Within HSE06@PBE, a sheet of LiOH (P4/nmm) (4 layers) is found to have a theoretical energy band gap of 5.51 eV.
InGaTe₂ (P6̄m2, No. 187) was studied in HSE, where its theoretical energy band gap equals 0.83 eV.